Computed values

## Pd3Ni4Ge4 (Imm2)
DFT (r2SCAN) results
density of states within about 0.4 eV of the Fermi level: 0.406 states/eV per atom